We ran DFT-PBE on a free-standing 2D crystal of niobium diselenide (+0.5% biaxial strain in its plane) and found that its WF is 5.55 eV. We ran DFT-PBEsol on a free-standing 2D crystal of ordered Hf₀.₅Ti₀.₅SSe (+2% biaxial strain in its plane) and found that its WF is 5.57 eV. When a free-standing 2D crystal of Ga₂STe₂ is calculated with DFT-PBE (remark: doubtful), the WF is 5.50 eV. When a free-standing 2D crystal of BiTaSe₄ is calculated with MS2, the WF is 5.62 eV.